Computed values

formula, system, method, remark, result
aqueous cleavage of the Si-O bond of SiF2-O in the ring SiF2O(SiH2O)3 (a cluster model of SiO2) by F⁻, "microsolvated by 3 extra waters, 1 mol/L etchant, associative route", LC-ωPBE-D3(BJ)/SMD//B3LYP-D4, this method missed its lab check, "ΔG_RC relative to isolated reactants (T = 25 °C) 27.9 kJ/mol; free energy of intermediate 1 (adduct) at 25 °C with respect to the separated reactants -7.7 kJ/mol; ΔG of TS2 vs. separated reactants (Si–O formation, 25 °C) 13.6 kJ/mol; Gibbs energy ΔG of the 2nd intermediate (addition complex) relative to the infinitely separated reactants at 25 °C 4.9 kJ/mol; G(TS3, 3 H transfers) − ΣG(isolated reactants) at 25 °C 38.4 kJ/mol; relative free energy ΔG of the adduct INT3 at 25 °C with the separated reactants as reference 25.2 kJ/mol"
attack of aqueous NH3 on SiH(SiH3)2–H (molecular model of Si) with Si–H bond rupture, "adduct-free direct pathway, 1 M etchant, 3 added explicit waters", r2SCAN-D4/SMD//B3LYP-D4, this method missed its lab check, "ΔG_RC relative to isolated reactants (T = 25 °C) 29.0 kJ/mol; Gibbs free energy of the intermediate (bond cleaved, new group on the central atom) relative to the separated reactants at 25 °C 143.2 kJ/mol; ΔG_PC relative to isolated reactants (T = 25 °C) 20.5 kJ/mol"